{"compound": "Ca2MnNbO6", "space_group": "P21/c, monoclinic", "method": "r2SCAN+U", "hole effective mass along b [m₀]": 0.58, "hole effective mass along the a axis [m₀]": 0.64}
{"compound": "CdPdF4", "space_group": "I4/mcm", "method": "r²SCAN", "hole effective mass m_h* in the (001) plane [m₀]": 21, "effective mass of holes in the c direction [m₀]": 6.0}
{"compound": "Rb2NbI6", "space_group": "C2/m", "method": "r2SCAN+rVV10", "hole effective mass along b [m₀]": 1.4}
{"compound": "C12H11ClN4O4", "space_group": "P-1, triclinic", "method": "r2SCAN+rVV10", "effective mass of holes at 3° to the a-axis [m₀]": 5.2, "hole effective mass along b [m₀]": 45}
{"compound": "Cu2FeInSe4", "space_group": "I-42m", "method": "r²SCAN", "hole effective mass m_h* in the (001) plane [m₀]": 1.6, "effective mass of holes in the c direction [m₀]": 0.68}
{"compound": "Rb2HfBr2Cl4", "space_group": "I4/mmm, tetragonal", "method": "r2SCAN+rVV10", "hole effective mass m_h* in the (001) plane [m₀]": 2.5, "effective mass of holes in the c direction [m₀]": 0.97}
{"compound": "ordered Mg0.4Hg0.2Zn0.4Se", "space_group": "I-4m2, tetragonal", "method": "r2SCAN+rVV10", "hole effective mass m_h* in the (001) plane [m₀]": 0.64, "effective mass of holes in the c direction [m₀]": 10}
{"compound": "Y2CrO6", "space_group": "I-42m, tetragonal", "method": "r²SCAN", "hole effective mass m_h* in the (001) plane [m₀]": 2.2}